{"formula": "tetragonal AgAlCl4", "sg": "P-42c", "xc": "PBEsol", "mean electron mass [electron masses]": 0.44}
{"formula": "tetragonal Ba4Hf3O10S2Zr", "sg": "P4mm", "case": "(001) in-plane biaxial strain of -1%", "xc": "PBE", "mean electron mass [electron masses]": 0.70}
{"formula": "MgGeSSe", "sg": "R3m", "xc": "rSCAN", "remark": "doubtful", "mean electron mass [electron masses]": 0.29}
{"formula": "Pb2CdI6", "sg": "P3m1", "xc": "LDA", "mean electron mass [electron masses]": 0.49}
{"formula": "Cd3SSeTe", "sg": "Cc", "xc": "PBEsol", "mean electron mass [electron masses]": 0.06}
{"formula": "monoclinic AlNbO4", "sg": "C2/m", "case": "(100) in-plane biaxial strain of +4.5%", "xc": "optB86b-vdW", "remark": "doubtful", "mean electron mass [electron masses]": 1.36}
{"formula": "wurtzite GaN", "sg": "P63mc", "case": "+3% biaxial strain in the (0001) plane", "xc": "PBEsol", "mean electron mass [electron masses]": 0.15, "experimental value": "unstrained GaN (P63mc): electron mass 0.2 m_e"}
{"formula": "rhombohedral ordered GaP0.4As0.6", "sg": "R3m", "case": "+2.25% uniaxial deformation along [11-20], cell otherwise fixed", "xc": "PBE+D3(BJ)", "mean electron mass [electron masses]": 0.05}
{"formula": "Cd2Zn8S8TeSe", "sg": "Pm", "case": "-1.5% uniaxial strain along [100]", "xc": "PBEsol", "mean electron mass [electron masses]": 0.14}
{"formula": "monoclinic InO6Sc3", "sg": "Cm", "case": "constrained to the InGa3O6 lattice", "xc": "PBE", "mean electron mass [electron masses]": 0.57}
{"formula": "orthorhombic CuO8Ta3", "sg": "Pmmn", "xc": "PBEsol", "mean electron mass [electron masses]": 1.39}
{"formula": "orthorhombic OsSeTe", "sg": "Pmn2_1", "xc": "WC", "mean electron mass [electron masses]": 0.38}
{"formula": "orthorhombic AsNbO4", "sg": "Cmcm", "xc": "PBE", "remark": "doubtful", "mean electron mass [electron masses]": 0.55}
{"formula": "orthorhombic BN", "sg": "Fmm2", "case": "uniaxial strain ∥ [100]: +2.4%", "xc": "GFN1-xTB (tight binding)", "mean electron mass [electron masses]": 0.97}
{"formula": "SnSSe", "case": "sheet", "xc": "LDA", "remark": "doubtful", "mean electron mass [electron masses]": 0.33}
{"formula": "monoclinic ordered Sc0.75In0.25N", "sg": "C2/m", "case": "(001) in-plane biaxial strain of -1.5%", "xc": "PBE", "mean electron mass [electron masses]": 0.45}
{"formula": "orthorhombic CO2", "sg": "Fddd", "xc": "PBE+D3", "mean electron mass [electron masses]": 0.60}
{"formula": "triclinic As2H4O8Sr", "sg": "P-1", "xc": "PBE", "mean electron mass [electron masses]": 0.53}
{"formula": "orthorhombic Ga2InP3", "sg": "Cmc2_1", "case": "uniaxial strain ∥ [100]: -1%", "xc": "PBE", "mean electron mass [electron masses]": 0.09}
{"formula": "15R-CSi", "case": "(0001) in-plane biaxial strain of +0.5%", "xc": "GFN1-xTB (tight binding)", "mean electron mass [electron masses]": 0.56, "experimental value": "unstrained CSi (15R, R3m): electron mass 1 m_e"}
{"formula": "monoclinic CdHgTe4Zn2", "sg": "Cm", "case": "uniaxial strain ∥ [010]: +1%", "xc": "PBE+D3(BJ)", "mean electron mass [electron masses]": 0.04}
{"formula": "monoclinic HfO8Sn3", "sg": "P2/m", "xc": "PBEsol+U", "mean electron mass [electron masses]": 0.21}
{"formula": "tetragonal ordered W0.5Mo0.5O3", "sg": "P42_12", "xc": "r²SCAN", "mean electron mass [electron masses]": 0.24}
{"formula": "TiSiO4", "sg": "Pmma", "case": "+2.25% biaxial strain in the (001) plane", "xc": "PW91", "mean electron mass [electron masses]": 1.38}
{"formula": "monoclinic Al2InN6Sc3", "sg": "Cm", "case": "(001) in-plane biaxial strain of +1.5%", "xc": "PBE", "remark": "doubtful", "mean electron mass [electron masses]": 0.50}
{"formula": "NaCrMn3O8", "sg": "P-1", "xc": "r²SCAN", "remark": "doubtful", "mean electron mass [electron masses]": 1.23}
{"formula": "FeAsS", "sg": "P21/c", "case": "-4.5% biaxial strain in the (100) plane, other dimensions held", "xc": "LDA", "remark": "doubtful", "mean electron mass [electron masses]": 2.27}
{"formula": "GaB4P5", "sg": "Cm", "case": "+2.4% shear strain between [001] and [010]", "xc": "GFN1-xTB (tight binding)", "mean electron mass [electron masses]": 0.43}
{"formula": "orthorhombic AlAs2Ga2P", "sg": "Imm2", "case": "(001) in-plane biaxial strain of -0.5%", "xc": "PBE", "mean electron mass [electron masses]": 0.07}
{"formula": "rhombohedral MgO6Sn2Zn", "sg": "R3", "xc": "PBE+D3(BJ)", "mean electron mass [electron masses]": 0.23}
{"formula": "rhombohedral BrKO3", "sg": "R3m", "xc": "PBEsol", "mean electron mass [electron masses]": 0.64}
{"formula": "columbite O2Ti", "case": "(010) in-plane biaxial strain of +1.5%", "xc": "GFN1-xTB (tight binding)", "remark": "doubtful", "mean electron mass [electron masses]": 3.57, "experimental value": "unstrained O2Ti (anatase, I41/amd): electron mass 1 m_e (approximate)"}